Simulation summary

crystal, symmetry, case, functional, result
Cu0.375Ag0.625InSe2, I-42d, randomly mixed alloy, r2SCAN+rVV10, volume 26.2 Å³/atom
BiCoSe, P213, O on Se's site, r2SCAN with HSE06 band edges, unpaired electrons (charge +1) 1; unpaired electrons (charge 0) 0.00